{"compound": "reaction Al(dmap)* → Al* + dmap* on Al-terminated θ-CuAl2(001)", "system": "dmap: 1-dimethylamino-2-propoxide", "method": "rev-vdW-DF2", "remark": "this method puts whole depositions too far uphill", "ΔE_rxn (species adsorbed separately) [eV]": -0.23}
{"compound": "the reaction COH* → OH* + C* on Ru(10-15)", "method": "r2SCAN+rVV10//rev-vdW-DF2", "remark": "not checked against measurements", "ΔE_rxn (species adsorbed separately) [eV]": -1.07}
{"compound": "unpassivated Mo(110) surface", "system": "reaction F* + SiF3* → SiF4 (ligand's removal by a reducing agent's fragment; following SiF4 → SiF3* + F*; the grafted Si is bonded to three Mo of the surface), surface cell area 1.12 nm²", "method": "r2SCAN+rVV10", "remark": "not checked against measurements", "energy of reaction to the separated products [eV]": 1.46, "energy of reaction to the adsorbed products (desorption not included) [eV]": 0.61, "E_des (product) [eV]": 0.85}
{"compound": "bond scission of adsorbed AlHCl2 that gives AlCl2* and H* on copper (111)", "method": "RPBE//rev-vdW-DF2", "remark": "this method puts whole depositions too far uphill", "ΔE_rxn (species adsorbed separately) [eV]": -0.21}
{"compound": "the reaction Co(EtCp)2* → Co(EtCp)* + (EtCp)* on Si-terminated CoSi2(111)", "method": "rev-vdW-DF2", "remark": "this method puts whole depositions too far uphill", "ΔE_rxn (species adsorbed separately) [eV]": -1.38}
{"compound": "fluorine-terminated m-HfO2(-111) with a F surface density of 18.3 nm⁻²", "system": "etch step *HfF5 + HCl(g) → *HfF5-Cl + H (on 1 F) (HCl splitting its H-Cl bond), surface unit cell of 1.31 nm²", "method": "RPBE//r2SCAN+rVV10", "remark": "not checked against measurements; other bonds change too; the product isn't quite the equation's; the surface is metastable, as it has a lower form", "reaction energy referenced to the separated reactants [eV]": 0.73}
{"compound": "non-crystalline SiO2 with 4.1 surface OH groups per square nanometer", "system": "reaction O-[C3H9Si]* + Hf(MeCp)2Me(OMe) → O-Hf(MeCp)2(OMe)* + [C3H9Si]Me (Hf(MeCp)2Me(OMe) = methoxo(methyl)bis(methylcyclopentadienyl)hafnium) at a full inhibitor layer of (dimethylamino)trimethylsilane (bound by SiMe3(NMe2) + H* → SiC3H9* + C2H7N; 2.8 per nm²), less one molecule per cell,, 1.45 nm² surface unit cell", "method": "HSE06-D3(BJ)//r2SCAN+rVV10", "remark": "not checked against measurements; one patch of a glass that a learned potential made; the separated products may be too high; the slab has a lower form", "reaction energy from the separated reactants to the separated products [eV]": -0.33}
{"compound": "BCl* + H* -> HCl* + B* step on the Rh(111) slab", "method": "rev-vdW-DF2", "remark": "not checked against measurements", "ΔE_rxn (species adsorbed separately) [eV]": 1.76}